First-principles data

At the optB88-vdW//PBE0-D3(BJ) level, the gas-phase reaction Al(C2H5)2(EtCp) → AlH(C2H5)(EtCp) + C2H4 (remark: the same calculation in ωB97M-V missed its lab check) shows a 298 K enthalpy of reaction of 106.4 kJ mol⁻¹.
At the HSE06 on r2SCAN geometries level, Al_i in a-C:H with 36 at.% H (EF − E_VBM = Eg/2) (remark: not checked against measurements; the glass is a bond-switching model; no lower charge was tried; an electronic state is unsure) shows a lowest-energy charge state of 0.00 e.
According to optB86b-vdW, a 4-layer stack of GaSe in AbbA BccB CaaC AbbA stacking (sites labeled bottom to top, uppercase for anions and lowercase for cations) (remark: not checked against measurements) has a ⟨φ⟩_2 − ⟨φ⟩_1 (layer averages of the electrostatic potential at the atoms, numbered from the lowest layer) of -12.6 mV, a ⟨φ⟩_3 − ⟨φ⟩_2 (layer averages of the electrostatic potential at the atoms, numbered from the lowest layer) of -23.4 mV and a ⟨φ⟩_4 − ⟨φ⟩_3 (layer averages of the electrostatic potential at the atoms, numbered from the lowest layer) of -35.0 mV.
According to HSE06-D3(BJ)//r2SCAN+rVV10, the etch step *GaF2 + *N + HF(g) + HF(g) → *GaF2-F + *N-H + HF(g) (HF splitting its H-F bond over GaF2 and N, with a second HF as the proton's relay) on GaN(0001), with three F for every four top Ga atoms (1.05 nm² cell) (remark: not checked against measurements; a barrierless path may exist; a higher saddle may lie on the way; the polar slab has an unscreened field; the saddle covers only a later part of the step) has an energy barrier from the adsorbed state of 2.40 eV and a TS energy relative to separated reactants of 0.19 eV.
At the HSE level, interstitial O in amorphous In-Ga-Zn oxide (In:Ga:Zn = 2:1:3) (at a site where it rests at charge 0 as a peroxide ion, with O bonded to In at 2.15 Å, In at 2.27 Å, and O bonded to Zn at 1.93 Å, Zn at 2.07 Å, Fermi level at the conduction band minimum, against ½O2) (remark: a learned potential made the glass; not checked against measurements, and a related check on crystals missed; a single hole may be bound too weakly; one site in one model) shows an E_f (q = -1) of 0.52 eV.
At the ωB97X-D3(BJ) level, gaseous TiCp2Me⁻ (triplet, anion of: bis(cyclopentadienyl)(methyl)titanium) shows a zero-point vibrational energy of 5.488 eV.
According to LAK on r2SCAN geometries, an In atom (bonded to 5 O; 3.77 Å from the defect) at an O vacancy (charge +2; the missing O was bonded to 3 In; nearest metals In at 2.3 Å, In at 2.5 Å, In at 3.0 Å, In at 3.2 Å and In at 3.3 Å) in amorphous InGaZnO_x (In/Ga/Zn molar ratio 5/1/6) (remark: such values missed their lab check, which had only other elements; a learned potential made the glass; includes a lasting rearrangement of the glass) has a C_Q (e²qQ/h) of ¹¹⁵In of 254 MHz.
At the GGA-PBEsol level, a substitutional Re impurity in tungsten (W) (remark: this method missed its lab check) shows a principal value of the isotropic elastic dipole tensor, P (positive = expansive) of -2.2 eV.